Task: estimate the PBEsol ΔSCF on HSE06 geometries result for a Hf atom (bonded to 6 O at 1.90 to 2.79 Å; 2.4 Å from the defect's centre; 0.9 Å into the monoclinic HfO2 from the interface) at an O vacancy (charge +2; 2.5 Å into the monoclinic HfO2 from the interface) in a stack of monoclinic-phase (001) HfO2 on top of a-SiO2 (remark: atoms' shifts narrowly missed their lab check; one small model of the interface; the frozen core made Hf's shifts 21% too large in test molecules).
Answer: core-level Hf 4f binding-energy shift (relative to the same atom without the defect) 0.76 eV, initial-state part of the Hf 4f shift (relative to the same atom without the defect) 0.74 eV and final-state (screening) part of the Hf 4f shift (relative to the same atom without the defect) 0.02 eV

Q: What does PBEsol ΔSCF on HSE06 geometries give for a Hf atom (bonded to 6 O at 2.02 to 2.22 Å and 1 H at 2.20 Å; bonded to the added H; 3.4 Å into the amorphous Hf0.5Zr0.5O2 from the interface) at interstitial H (charge -2; spin moment 1 μB; 4.5 Å into the amorphous Hf0.5Zr0.5O2 from the interface) in a stack of amorphous Hf0.5Zr0.5O2 film on amorphous SiO2 (remark: atoms' shifts narrowly missed their lab check; one small model of the interface; the mean of any spin-split line; includes a wider rearrangement of the stack; includes a move of the unpaired electrons, which photoemission may not show; the frozen core made Hf's shifts 21% too large in test molecules)?
A: The core-level Hf 4f binding-energy shift (relative to the mean line inside the amorphous Hf0.5Zr0.5O2 without the defect) is -1.02 eV.

Q: What does HSE06 ΔSCF on r2SCAN geometries give for a lithium interstitial defect complexed with a substitutional sulfur impurity at the oxygen site in monoclinic HfO2 in P2_1/c (charge +1, on the O site with 3 Hf at 2.04 to 2.14 Å, atom: Hf with 6 O at 2.03 to 2.41 Å, 1 S at 2.37 Å and 1 Li at 2.49 Å, 2.4 Å from the defect) (remark: such values missed their lab check, which had only other elements; the frozen core may make Hf's shifts 10 to 20% too large)?
A: The core-level Hf 4f binding-energy shift (relative to the perfect crystal) is -0.09 eV.

Task: estimate the PBEsol ΔSCF on HSE06+D3(BJ) geometries result for a Hf atom (bonded to 6 O at 1.96 to 2.30 Å; 1.9 Å from the defect's centre; 2.2 Å into the amorphous HfO2 from the interface) at an O vacancy (charge +2; 1.1 Å into the amorphous HfO2 from the interface) in a stack of a-HfO2/1L-MoS2 heterostructure (remark: atoms' shifts narrowly missed their lab check; one small model of the interface; the defect has rebonded away from its first site; the frozen core made Hf's shifts 21% too large in test molecules).
Answer: core-level Hf 4f binding-energy shift (relative to the same atom without the defect) 0.86 eV, initial-state part of the Hf 4f shift (relative to the same atom without the defect) 0.87 eV and final-state (screening) part of the Hf 4f shift (relative to the same atom without the defect) -0.01 eV

Task: estimate the r2SCAN ΔSCF on HSE06 geometries result for a Hf atom (bonded to 6 O at 1.95 to 2.42 Å; 2.2 Å from the defect's centre; 5.0 Å into the amorphous HfO2 from the other interface) at an O vacancy (charge +2; 5.5 Å into the amorphous HfO2 from the interface) in a stack of amorphous HfO2 film on amorphous In3GaZn2O8 (remark: atoms' shifts narrowly missed their lab check; one small model of the interface; includes a wider rearrangement of the stack; atoms move off their sites; the frozen core made Hf's shifts 21% too large in test molecules).
Answer: core-level Hf 4f binding-energy shift (relative to the mean line inside the amorphous HfO2 without the defect) 0.17 eV